Simulation summary

r2SCAN predicts that N on O's site next to interstitial Cu in α-quartz SiO2 (P3221) (charge 0) has an average partial charge from Bader analysis of 2 oxygen atoms 3.4 Å away from the defect center of -1.63 e and an average partial charge from Bader analysis of 2 silicon atoms 3.6 Å away from the defect center of 3.25 e.